the first transition state in the aqueous cleavage of the Si-O bond of Si(OSiH3)2(NH2)-OSiH3 (a cluster model of silicon oxynitride) by acid hydrolysis with H3O⁺, 3 further explicit waters, etchant at 1 mol/L, associative path; at this point: Si-O forms | ωB97M-V/SMD//B3LYP-D4 | Wiberg bond order between the central Si and the leaving O 0.75 | charge of the central Si in Knizia's intrinsic atomic orbital scheme 1.90 e | IAO charge on the leaving O -1.01 e | Wiberg bond index of the forming Si–O bond 0.19